At the rev-vdW-DF2 level, the band of the bend of OH bonded to Si (mixed with the Si-O stretch of OH bonded to Si; motion of the slab's own bonds; the lower in wavenumber of 2 such; one mode per cell) at the reacting site after the step O-H* + Si(nPr)(OMe)3 → O-Si(OMe)3* + C3H8 on amorphous SiO2 with 4.1 OH per nm² (1.5 nm² cell) (remark: not checked against measurements; one small patch, and a learned potential made the glass; the product may have lower forms) shows a surface-normal component of the infrared intensity per cell of 11 km/mol.

At the r²SCAN+rVV10 level, the reaction O-H* + PCl3 → O-PCl2* + HCl (first ligand exchange) on hydroxylated m-HfO2(-111) with 2.3 terminal and 2.3 bridging OH per nm² (1.31 nm² supercell) (remark: this method missed its lab check on barriers; the barrier may be largely the molecule's release from another site; the saddle covers only part of the step) shows a reaction barrier with respect to the adsorbed initial state of 0.65 eV, a saddle-point energy relative to the reactant asymptote of -0.28 eV and an overall Ea (max. rise from any state to a later state, incl. desorption) of 1.09 eV.

According to r²SCAN with HSE06 band edges + a polaron self-interaction correction, the Ga_La defect in rhombohedral lanthanum aluminate in R-3c (remark: r2SCAN misplaces the host's 4f levels; a charge may not be stable; the host's gap may be too narrow; the carriers probably lie mostly on the host's atoms) has a (0/+1) level relative to the valence band maximum of 0.56 eV and a donor ionization energy (0/+1) of 4.75 eV.

At the r²SCAN ΔSCF level, the (Sc_Si + P_Si) complex in 4H-silicon carbide in P63mc (4H polytype, charge 0, on the Si site with 4 C at 1.88 to 1.89 Å, atom: C with 1 P at 1.75 Å, 2 Si at 1.86 to 1.87 Å and 1 Sc at 2.14 Å, 1.7 Å from the defect) (remark: such values missed their lab check) shows a C 1s XPS chemical shift vs. the equivalent site in the defect-free crystal of -0.24 eV, a C 1s BE shift referenced to the mean over C sites in the pristine host of -0.27 eV, a C 1s BE shift due to initial-state effects, relative to the same lattice site in the pristine bulk of -0.20 eV and a final-state contribution to the C 1s core-level shift relative to the same site in the perfect crystal of -0.04 eV.

According to r2SCAN meta-GGA, the (Si_La + N_O) complex in hexagonal lanthanum oxide (charge 0, at a 4-fold site of O, C1 but nearly Cs symmetry, local vibrational mode: the 2nd highest of 5) (remark: its lab check passed, but had no case like this) has a harm. freq. of 788 cm^-1 and a harmonic vibrational frequency with silicon-30 substituted for the defect's silicon-28 atom of 776 cm^-1.

According to r2SCAN meta-GGA, an O atom (bonded to 3 In; 3.11 Å from the defect) at interstitial H (charge -1; as H on metal; nearest metals Zn at 1.7 Å, Zn at 2.0 Å, In at 2.4 Å, In at 2.8 Å and Ga at 3.6 Å) in amorphous 2:3:1 indium-gallium-zinc oxide (remark: such values missed their lab check; a learned potential made the glass; usually not the lowest form at this charge; includes a lasting rearrangement of the glass) has a nuclear quadrupole coupling constant C_Q of ¹⁷O of 4.02 MHz and a η (EFG) of 0.45.

According to harmonic transition-state theory on r²SCAN+rVV10//rev-vdW-DF2, bond cleavage in SiI2OH* yielding SiI2* and OH* on a hexagonal MoSi2(10-11) surface terminated by Si atoms (remark: the same calculation in rev-vdW-DF2 missed its lab check on barriers) has a 200 °C forward rate constant, log10(k/s⁻¹) of 11.4, a 300 °C forward rate constant, log10(k/s⁻¹) of 11.7 and a 400 °C forward rate constant, log10(k/s⁻¹) of 11.9.

At the RPBE//rev-vdW-DF2 level, the reaction Rh(C2H4)2(acac)* → Rh(C2H4)2* + acac* on Rh(111) precovered with 10.2 O per nm² (1.57 nm² cell, acac: acetylacetonate) (remark: it binds differently on the clean surface) shows a difference in gas-referenced transition-state energy between the covered and clean surfaces (covered − clean) of 1.46 eV.